{"compound": "HCl* + O* → OH* + Cl* on NiSi2 (111), Si-terminated surface", "method": "RPBE//rev-vdW-DF2", "remark": "the path may rise further; only an estimate, as no saddle converged", "reaction barrier referenced to the separately adsorbed reactants [eV]": 0.19}
{"compound": "N2H4* + I* → NH2NH* + HI* step on the (110) surface of Mo", "method": "optB88-vdW//rev-vdW-DF2", "remark": "the same calculation in rev-vdW-DF2 missed its lab check", "reaction barrier referenced to the separately adsorbed reactants [eV]": 2.02}
{"compound": "surface reaction TiCl4* + AlCl2* → AlCl3* + TiCl3* on the Al-terminated γ-TiAl(110) surface", "method": "optB88-vdW//rev-vdW-DF2", "remark": "the same calculation in rev-vdW-DF2 missed its lab check", "reaction barrier referenced to the separately adsorbed reactants [eV]": 0.37}
{"compound": "CH3CHCH* + O* → CH3CHC* + OH* step on the (0001) surface of Co", "method": "rev-vdW-DF2", "remark": "this method missed its lab check", "reaction barrier referenced to the separately adsorbed reactants [eV]": 0.99}
{"compound": "the reaction CH3CHC(O)CCHCHC* + O* → CH3CC(O)CCHCHC* + OH* on Ir(111)", "method": "r2SCAN+rVV10//rev-vdW-DF2", "remark": "the same calculation in rev-vdW-DF2 missed its lab check", "reaction barrier referenced to the separately adsorbed reactants [eV]": 1.41}
{"compound": "reaction of adsorbed Mo(NH2)F with adsorbed H to produce adsorbed Mo(NH2) and HF on the Mo/N-terminated (001) surface of β-Mo2N", "method": "optB88-vdW//rev-vdW-DF2", "remark": "the same calculation in rev-vdW-DF2 missed its lab check; the saddle is only one stage's, and another may be higher; DFT didn't follow the whole path", "reaction barrier referenced to the separately adsorbed reactants [eV]": 2.34}
{"compound": "the reaction C2H5* + O* → CH3CH* + OH* on Ru(10-15)", "method": "r2SCAN+rVV10//rev-vdW-DF2", "remark": "the same calculation in rev-vdW-DF2 missed its lab check", "reaction barrier referenced to the separately adsorbed reactants [eV]": 1.68}
{"compound": "reaction NH* + O* → OH* + N* on Al/Co-terminated CoAl(110)", "method": "r2SCAN+rVV10//rev-vdW-DF2", "remark": "the same calculation in rev-vdW-DF2 missed its lab check; the slab's lower magnetic state isn't used", "reaction barrier referenced to the separately adsorbed reactants [eV]": 1.54}
{"compound": "step in which adsorbed IrCl(CO)3 and adsorbed AlH2 react to give adsorbed Ir(CO)3 and adsorbed AlH2Cl on Al/Ir-terminated IrAl(110)", "method": "optB88-vdW//rev-vdW-DF2", "remark": "the same calculation in rev-vdW-DF2 missed its lab check; a bond is so stretched that an adsorbate may be little more than its pieces; the barrier may be far too high, as the path may not begin at the reactant's lowest pose; only an estimate, as no saddle converged", "reaction barrier referenced to the separately adsorbed reactants [eV]": 0.75}
{"compound": "WO2Cl2* + BH2* → WO2Cl* + BH2Cl* on W(110)", "method": "optB88-vdW//rev-vdW-DF2", "remark": "the same calculation in rev-vdW-DF2 missed its lab check; a pose with a barely broken bond is lower; an earlier saddle may be higher", "reaction barrier referenced to the separately adsorbed reactants [eV]": 0.58}
{"compound": "reaction Rh(CH2CHCHCH2)(Cp)* + O* → Rh(cyclo[CCHCHCHCH])(CH2CHCHCH2)* + OH* on Rh(111)", "method": "r2SCAN+rVV10//rev-vdW-DF2", "remark": "the same calculation in rev-vdW-DF2 missed its lab check; the slab's lower magnetic state isn't used", "reaction barrier referenced to the separately adsorbed reactants [eV]": 1.39}
{"compound": "reaction Al(C2H5)3I* + TaI4* → Al(C2H5)2I* + Ta(C2H5)I4* on the Al-terminated Al3Ta(110) surface", "method": "RPBE//rev-vdW-DF2", "reaction barrier referenced to the separately adsorbed reactants [eV]": 1.91}
{"compound": "the reaction HCl* + O* → OH* + Cl* on Al/Ni-terminated NiAl(110)", "method": "r2SCAN+rVV10//rev-vdW-DF2", "remark": "the same calculation in rev-vdW-DF2 missed its lab check; a lower minimum lies just before the saddle; the top lies below the separated reactants or products", "reaction barrier referenced to the separately adsorbed reactants [eV]": -0.13}
{"compound": "reaction N2H4* + Cl* → NH2NH* + HCl* on the Hf/N-terminated HfN(100) surface", "method": "r2SCAN+rVV10//rev-vdW-DF2", "remark": "the same calculation in rev-vdW-DF2 missed its lab check; the program warned about an electronic state; freeing the products takes more than this barrier; probably too high; only an estimate, as no saddle converged; a reactant or product has no intact minimum", "reaction barrier referenced to the separately adsorbed reactants [eV]": 1.85}
{"compound": "reaction Nb(N(CH3)2)2* + H* → Nb(N(CH3)2)* + HN(CH3)2* on Si-terminated NbSi2(10-12)", "method": "rev-vdW-DF2", "remark": "this method missed its lab check", "reaction barrier referenced to the separately adsorbed reactants [eV]": 1.37}
{"compound": "Langmuir–Hinshelwood step RhF6* + H* → RhF5* + HF* on the Si termination of RhSi(011) (structure type MnP, lattice constants b < a < c)", "method": "r2SCAN+rVV10//rev-vdW-DF2", "remark": "the same calculation in rev-vdW-DF2 missed its lab check; only an estimate, as no saddle converged; further bonds break past the saddle", "reaction barrier referenced to the separately adsorbed reactants [eV]": 1.10}